Simulation summary

GaTeCl in #58, 2D form, 3-layer | PET-OMat-S+D3(BJ) (machine-learned potential) | cleaving energy: 0.3 J m-2
InBr3 in #12, 2D form, 1-layer | PET-MAD-S 1.6+D3(BJ) (machine-learned potential) | cleaving energy: 0.2 J m-2
CeZrO2S2 in R3m, sheet, 1 layer | DFT-LDA | cleaving energy: 0.2 J m-2
ordered W0.5Mo0.5Se1.5Te0.5 in #10, 2D form, 1-layer | PBE+D3(BJ) | cleaving energy: 0.6 J m-2